According to r²SCAN+SOC, Cu2Ga2STe3 (space group C2) (+2% biaxial strain parallel to (001), zero out-of-plane strain) has a calculated lowest direct band-gap energy E_dir of 0.481 eV.
At the LDA level, Sc2SrSnO6 (space group R3) shows a calculated lowest direct band-gap energy E_dir of 3.355 eV.
According to PBEsol, zirconium nitride bromide (ZrNBr) (space group P4/nmm) (lattice fixed to that of ThNBr) has a calculated lowest direct band-gap energy E_dir of 0.987 eV.
At the DD-RSH-CAM level, InAl2P3 (space group I-4m2) (at 6 GPa) shows a calculated lowest direct band-gap energy E_dir of 2.526 eV.
At the HSE06 level, BeZn3Te4 (space group Pm) shows a calculated lowest direct band-gap energy E_dir of 2.601 eV.
According to AM05, InAl4P4As (space group R3m) (-1% uniaxial strain along [1-100]) has a calculated lowest direct band-gap energy E_dir of 2.033 eV.
According to HISS, silicon monotelluride (SiTe) (space group Cmc2_1) has a calculated lowest direct band-gap energy E_dir of 1.369 eV.
At the HSEsol+SOC level, cubic spinel zinc silicate shows a calculated lowest direct band-gap energy E_dir of 4.683 eV. When Zn2SiO4 (willemite, R-3) is measured, the band gap is 5.4 eV.